DFT results

Task: estimate the HSE06+D3(BJ) result for P incorporated on the Se sublattice (PSe) in hafnium tin selenide HfSn2Se6 in R-3 (1/24 substitution) (remark: doubtful: it includes the strain energy of another functional's geometry).
Answer: substitution energy E_sub 2.4 eV

Q: What does HSE give for Zn substituting for Al (next to 4 As) in Al3As2Sb in Pmn21 (2.78% Zn) (remark: doubtful: the run may have ended in a false, metastable or unconverged electronic or spin state)?
A: The theoretical max. energy gap near EF is 1.172 eV.

Q: What does r²SCAN give for SnGe2Si3N8 in Cc?
A: The heat of formation is -0.6 eV atom⁻¹.

Task: estimate the HSE result for the vanadium gallium germanide V4GaGe in P4/mmm.
Answer: N(E) within ~0.4 eV of EF 0.433 states/eV per atom

Q: What does HSE give for the titanium zinc arsenide Ti6ZnAs2 in P-62m?
A: The theoretical band gap is 0.0 eV.

Task: estimate the r²SCAN+D3(BJ) result for Cd incorporated on the Ag sublattice (CdAg) in AgNCO in P2_1/m (1/8 substitution).
Answer: substitution energy E_sub 0.3 eV

Task: estimate the optB88-vdW result for the (010) surface of Cu2HfS3 in P21/m (9.1 Å film) (remark: doubtful: it includes the strain energy of another functional's geometry).
Answer: specific surface energy 0.8 J/m^2

Task: estimate the r²SCAN+rVV10 result for 6H-FeBaO3 in P6_3/mmc.
Answer: N(E) within ~0.4 eV of EF 0.233 states/eV per atom, spin polarization near the Fermi level -90.65 % and largest local spin magnetic moment μ_spin 3.766 μB

Q: What does r²SCAN give for the (110) surface of Li2CaI4 in C2/m (4.3 Å film)?
A: The ionization potential (IP) is 6.6 eV.

Q: What does r²SCAN+rVV10 give for a neutral Co vacancy in CoNiCu2 in P3m1 (36-atom cell)?
A: The N(E) within ~0.4 eV of EF is 0.699 states/eV per atom, the spin polarization near the Fermi level is -59.41 %, the net spin magnetisation per cell is 21.25 μB and the largest local spin magnetic moment μ_spin is 2.032 μB.

Q: What does GGA-PBEsol give for the neodymium rhodium phosphide NdRh2P2 in P4/nmm?
A: The N(E) within ~0.2 eV of EF is 2.092 states/eV per atom, the spin polarization near the Fermi level is 74.19 % and the largest local spin magnetic moment μ_spin is 2.966 μB.

Task: estimate the HSE result for the (010) surface of AgAuCuSn in P21/m (9.0 Å film).
Answer: theoretical band gap 0.0 eV

Task: estimate the HSE result for the yttrium molybdenum oxide YMoO4 in I4_1/amd.
Answer: net magnetic moment μ 0.2 μ_B/atom

Q: What does WC give for the barium gallium germanide BaGa2Ge2 in I4/mmm (remark: doubtful: it includes the strain energy of another functional's geometry)?
A: The heat of formation is -0.4 eV atom⁻¹.

Task: estimate the GGA-PBEsol result for Br incorporated on the Se sublattice (BrSe) in Cu2SiSe4 in I-42m (1/20 substitution).
Answer: N(E) within ~0.4 eV of EF 0.626 states/eV per atom

Q: What does r²SCAN+rVV10 give for a sheet of FeMoO4Cl in P4/nmm (2 layers) (remark: not the ground state)?
A: The average nearest-neighbor distance is 1.850 angstrom, the vertical distance between the top and bottom atoms is 12.76 angstrom and the mean spacing of neighbouring layers is 5.386 angstrom.

Task: estimate the r²SCAN result for Zn4Ba2SiGe3O14 in Pm.
Answer: heat of formation -2.2 eV atom⁻¹

Task: estimate the SevenNet-l3i5 (machine-learned potential) result for the vanadium cobalt nickel silicide VCoNi2Si5 in Imm2.
Answer: heat of formation -0.4 eV atom⁻¹

Q: What does HSE give for a (010)-oriented surface of vanadium molybdenum oxide VMoO5 in Cm (film 9.3 angstroms in thickness)?
A: The work function φ is 5.1 eV.

Task: estimate the PET-OMAD-S (machine-learned potential) result for the zirconium titanium tin silicide ZrTi6Sn3Si in R3m.
Answer: speed of sound (shear waves, polycrystal) 2.864 km s⁻¹ and Debye temperature from elastic constants 364.6 K

Task: estimate the vdW-DF-C09 result for Nb4Ba2LiNaO12 in I4/mmm.
Answer: N(E) within ~0.4 eV of EF 0.174 states/eV per atom

Q: What does r²SCAN+D3(BJ) give for Cl substituting for Se (next to 1 Pt and 2 Sn) in VSn2PtSe8 in P2/m (1 in 16)?
A: The a is 5.817 angstrom, the lattice parameter b is 3.736 angstrom, the c is 13.07 angstrom, the average nearest-neighbor distance at the 3-coordinate dopant site is 2.727 angstrom and the per-atom volume change ΔV/V0 is 1.724 %.

Task: estimate the r²SCAN result for the intermetallic Mg2In7(0001) surface in P-31m (film 14.4 angstroms in thickness).
Answer: specific surface energy 0.5 J/m^2

Q: What does HSE give for the intermetallic ZrRuRhGa(110) surface in F-43m (film 11.0 angstroms in thickness)?
A: The theoretical band gap is 0.0 eV.